Q: What does r2SCAN+rVV10 with HSE06 band edges give for SrTiO3 (110) covered by MgAg (110) (remark: this method failed a lab check: a barrier's change between two metals on one substrate)?
A: The barrier height ΦBn is 0.07 eV and the barrier height ΦBp is 3.26 eV.

Task: estimate the r2SCAN+rVV10 with HSE06 band edges result for P42/mnm SnO2(100) on P42/nmc Zn3P2(100).
Answer: VBO (SnO2 − Zn3P2) -3.05 eV and CBO (SnO2 − Zn3P2) -1.37 eV

Task: estimate the r2SCAN+rVV10 result for the GeS (001)/ZrS3 (001) interface.
Answer: W_sep 0.24 J m-2, shortest film–substrate distance 3.38 Å and interface dipole barrier 0.14 eV

Task: estimate the r2SCAN+rVV10 result for the TiSi2 (010) (C54 structure)/CuPd (110) interface (remark: this method failed its lab check).
Answer: W_sep 3.51 J m-2, work of adhesion (limited to the metal's work of cohesion) 3.51 J m-2 and contact angle θ 37 degrees

Q: What does r2SCAN+rVV10 with HSE06 band edges give for La2SiO5 (100) with a MoO3 (100) overlayer?
A: The VBO (MoO3 − La2SiO5) is -1.93 eV and the CBO (MoO3 − La2SiO5) is -4.97 eV.

Q: What does r2SCAN+rVV10 give for the NbPd3 (112)/GeS (100) interface (remark: this method failed a lab check: work of separation)?
A: The W_sep is 1.54 J m-2.

Q: What does r²SCAN give for O_As or O_P at the In0.5Al0.5As/InP(001) interface (1.43×10¹⁴ per cm²)?
A: The relative energy (P site in bulk-like InP vs. main interface site) is 0.31 eV, the energy change on moving the dopant from the main interface site to the P site in the sixth atomic layer on the InP side is 0.31 eV, the ΔE vs. main interface site (P site, InP atomic layer 4) is 0.30 eV, the dopant energy on the P lattice site in the second InP atomic layer from the interface, relative to the primary interface site is 0.30 eV, the site energy w.r.t. the main interface site (substituting for As, 1st In0.5Al0.5As atomic layer) is 0.00 eV and the relative energy (As site in bulk-like In0.5Al0.5As vs. main interface site) is -0.46 eV.

Q: What does r2SCAN+rVV10 give for the PdCu3 (110)/Ca2SiO4 (010) interface (remark: this method failed a lab check: work of separation)?
A: The W_sep is 1.24 J m-2.

Q: What does r2SCAN with HSE06 band edges give for AlGaAs2 (001) with an YCu5 overlayer (remark: this method failed its lab check)?
A: The barrier height ΦBn is 0.70 eV and the barrier height ΦBp is 1.04 eV.

Q: What does r2SCAN with HSE06 band edges give for CaAu5 on O-terminated diamond(001) (remark: this method failed its lab check)?
A: The barrier height ΦBn is 2.89 eV and the barrier height ΦBp is 2.40 eV.

Q: What does r²SCAN give for Si (001) with a Pd3Pb overlayer?
A: The interface energy E_int is -0.64 J m-2.

Task: estimate the r2SCAN+rVV10 with HSE06 band edges result for MgAl2O4 (100) with a CaMg2Sb2 (0001) overlayer.
Answer: VBO (CaMg2Sb2 − MgAl2O4) 4.84 eV and CBO (CaMg2Sb2 − MgAl2O4) -1.26 eV